DFT results

With ωB97M-V//r²SCAN+rVV10, we obtain for the reaction Al* + 3 F* + N2H4(g) → Al vacancy + AlF3(N2H4)(g) at a top Al atom (originally bonded to 3 O and 3 F) on fluorine-passivated α-Al₂O₃(0001) with 15.3 fluorine atoms per nm² (surface unit cell of 1.37 nm²) (remark: not checked against measurements) a ΔE_rxn per atom removed (overall reaction) of 2.86 eV.